[r2SCAN+rVV10] KCeAlS4 in P21/m: Al–S nearest-neighbor distance = 2.20 Å, Ce–S nearest-neighbor distance = 2.73 Å, K–S nearest-neighbor distance = 3.09 Å
[DFT-r2SCAN] SrZnSn₃ in I4mm, tetragonal: Zn–Sn nearest-neighbor distance = 2.65 Å, Sr–Sn nearest-neighbor distance = 3.67 Å
[r2SCAN+rVV10] AuGeTe in P2₁/c, monoclinic: Au–Ge nearest-neighbor distance = 2.52 Å, Ge–Te nearest-neighbor distance = 2.75 Å
[DFT-r2SCAN] Zn₂InGaO₅ in Cm, monoclinic: Ga–O nearest-neighbor distance = 1.79 Å, Zn–O nearest-neighbor distance = 1.90 Å, In–O nearest-neighbor distance = 2.13 Å
[DFT-r2SCAN] NbCo₁₀B₃ in Fm3̄m, cubic: Co–B nearest-neighbor distance = 2.06 Å, Nb–Co nearest-neighbor distance = 2.41 Å
[DFT-r2SCAN] VMnP₂ in Pmc2₁, orthorhombic: Mn–P nearest-neighbor distance = 2.35 Å, V–P nearest-neighbor distance = 2.40 Å
[DFT-r2SCAN] CaNiPaS₄ in P2₁/m, monoclinic: Ni–S nearest-neighbor distance = 2.15 Å, Pa–S nearest-neighbor distance = 2.64 Å, Ca–S nearest-neighbor distance = 2.78 Å
[DFT-r2SCAN] YBi₂O₄Se in P4/mmm, tetragonal: Bi–O nearest-neighbor distance = 2.23 Å, Y–O nearest-neighbor distance = 2.37 Å, Bi–Se nearest-neighbor distance = 3.44 Å
[DFT-r2SCAN] MnRuIrGa in F4̄3m, cubic: Mn–Ir nearest-neighbor distance = 2.60 Å, Mn–Ru nearest-neighbor distance = 2.60 Å, Ru–Ga nearest-neighbor distance = 2.60 Å
[r2SCAN+rVV10] Rb4UPu3Te8 in R-3m: Pu–Te nearest-neighbor distance = 3.16 Å, U–Te nearest-neighbor distance = 3.17 Å, Rb–Te nearest-neighbor distance = 3.63 Å
[r2SCAN+rVV10] FrZn₂Br₅ in P2₁/m, monoclinic: Zn–Br nearest-neighbor distance = 2.29 Å, Fr–Br nearest-neighbor distance = 3.71 Å
[r2SCAN+rVV10] K₂AgCl₃F in Immm, orthorhombic: Ag–F nearest-neighbor distance = 2.17 Å, Ag–Cl nearest-neighbor distance = 2.44 Å, K–Cl nearest-neighbor distance = 3.10 Å